DFT results

KO3Br [R3m], Na substituting for K, 1 in 7
functional: DFT-PBEsol
substitution energy: 0.6 eV

NbTaY$_2$O$_8$ [C2], neutral Y vacancy (V$_{\mathrm{Y}}$) (site 2 of 2), 24-atom simulation cell
functional: DFT-PBEsol
mean outward shift of the defect site's first shell of neighbours: 0.143 Å
largest shift of a host atom: 0.297 Å